DFT results

- Rh (rhodium metal) (Fm-3m), randomly placed In atoms on Rh sites, c = 12.0/100 per lattice site: DFT-PBEsol typical distance from In to the nearest In 2.90 Å, typical distance from In to the nearest Rh 2.69 Å, typical distance from Rh to the nearest Rh 2.63 Å